Computed values

[DFT (LDA)] ordered InP₀.₈As₀.₂ (R3m): elastic modulus C13 = 39.47 GPa, elastic modulus C33 = 127.2 GPa, elastic modulus C44 = 28.29 GPa
[DFT-PBE] NiCo₃Fe₄ (P4/mmm): elastic modulus C13 = 162.7 GPa, elastic modulus C33 = 224.0 GPa, elastic modulus C44 = 115.9 GPa, largest local magnetic moment (spin contribution) = 2.788 μ_B
[DFT-PBE] SnSi₅C₆ (P3m1): elastic modulus C13 = 54.31 GPa, elastic modulus C33 = 481.1 GPa, elastic modulus C44 = 128.7 GPa
[DFT-PBEsol] Ca₃S₂Se (P-6m2): elastic modulus C13 = 30.03 GPa, elastic modulus C33 = 123.0 GPa, elastic modulus C44 = 33.82 GPa, Poisson's ratio (Voigt–Reuss–Hill average) = 0.244, aggregate compressional wave velocity VP = 5.793 km/s, transverse sound velocity vt of the polycrystalline aggregate = 3.369 km/s
[DFT-PBEsol] Ca2Mg4AsBi3 (P3m1): elastic modulus C13 = 23.21 GPa, elastic modulus C33 = 67.16 GPa, elastic modulus C44 = 29.61 GPa, Poisson's ratio (Voigt–Reuss–Hill average) = 0.240
[DFT (LDA)] AgCoSb₂ (P-3m1): elastic modulus C13 = 81.15 GPa, elastic modulus C33 = 161.4 GPa, elastic modulus C44 = 43.60 GPa, Poisson's ratio (Voigt–Reuss–Hill average) = 0.341, aggregate compressional wave velocity VP = 4.271 km/s, transverse sound velocity vt of the polycrystalline aggregate = 2.100 km/s
[DFT-PBE] Ga₅InP₅As (P3m1): elastic modulus C13 = 32.40 GPa, elastic modulus C33 = 149.6 GPa, elastic modulus C44 = 39.46 GPa
[DFT-PBEsol] AlCuAg (P3m1): elastic modulus C13 = 78.61 GPa, elastic modulus C33 = 217.0 GPa, elastic modulus C44 = 36.34 GPa, Poisson's ratio (Voigt–Reuss–Hill average) = 0.352, aggregate compressional wave velocity VP = 4.778 km/s, transverse sound velocity vt of the polycrystalline aggregate = 2.281 km/s
[DFT-PBEsol] InScYN₃ (I4mm): elastic modulus C13 = 123.3 GPa, elastic modulus C33 = 279.4 GPa, elastic modulus C44 = 115.5 GPa, Poisson's ratio (Voigt–Reuss–Hill average) = 0.245, aggregate compressional wave velocity VP = 7.201 km/s, transverse sound velocity vt of the polycrystalline aggregate = 4.185 km/s
[DFT-PBEsol] LiNbS3 (R-3): elastic modulus C13 = 24.16 GPa, elastic modulus C33 = 59.82 GPa, elastic modulus C44 = 21.40 GPa, Poisson's ratio (Voigt–Reuss–Hill average) = 0.261, aggregate compressional wave velocity VP = 4.667 km/s, transverse sound velocity vt of the polycrystalline aggregate = 2.655 km/s
[DFT (LDA)] YBiI6 (R3): elastic modulus C13 = 6.50 GPa, elastic modulus C33 = 22.05 GPa, elastic modulus C44 = 7.04 GPa, Poisson's ratio (Voigt–Reuss–Hill average) = 0.253
[DFT-PBEsol] AlNiRuTa (P4mm): elastic modulus C13 = 200.5 GPa, elastic modulus C33 = 253.0 GPa, elastic modulus C44 = 91.21 GPa, Poisson's ratio (Voigt–Reuss–Hill average) = 0.363, aggregate compressional wave velocity VP = 5.162 km/s, transverse sound velocity vt of the polycrystalline aggregate = 2.396 km/s
[DFT-r2SCAN] AlGaTeO₆ (P-42₁m): elastic modulus C13 = 145.0 GPa, elastic modulus C33 = 486.9 GPa, elastic modulus C44 = 133.9 GPa
[DFT-PBEsol] InScO₃ (R-3): elastic modulus C13 = 117.5 GPa, elastic modulus C33 = 234.7 GPa, elastic modulus C44 = 72.45 GPa, Poisson's ratio (Voigt–Reuss–Hill average) = 0.320, aggregate compressional wave velocity VP = 6.928 km/s, transverse sound velocity vt of the polycrystalline aggregate = 3.562 km/s
[DFT-PBEsol] BiSc₂O₄Br (P4/mmm): elastic modulus C13 = 61.21 GPa, elastic modulus C33 = 166.0 GPa, elastic modulus C44 = 4.73 GPa, Poisson's ratio (Voigt–Reuss–Hill average) = 0.395
[DFT-PBE] ordered YSc₀.₅Al₀.₅N₂ (R-3m): elastic modulus C13 = 85.38 GPa, elastic modulus C33 = 379.6 GPa, elastic modulus C44 = 108.4 GPa